When an O atom (neighbours Ga at 1.81 Å (which has 4 O), Zn at 1.95 Å (4 O), In at 2.12 Å (4 O); 4.93 Å from the defect) at an O vacancy holding one H (charge 0; as H on metal; the missing O was bonded to 1 In, 1 Ga and 1 Zn; nearest metals Zn at 1.8 Å, In at 2.4 Å, Ga at 2.8 Å, In at 3.2 Å and Zn at 3.4 Å) in low-density amorphous structure of InGaZnO₄ at 5.53 grams per cubic centimetre is calculated with r2SCAN (remark: not checked against measurements; a learned potential made the glass; it may ionize in a larger cell; this form is never the stable one in HSE06), the ¹⁷O Fermi contact term is -93.0 MHz, the smallest-magnitude ¹⁷O A-tensor principal component is -79.0 MHz, the ¹⁷O hyperfine tensor eigenvalue of second-largest magnitude is -79.0 MHz and the principal ¹⁷O HFCC (largest in magnitude) is -121 MHz.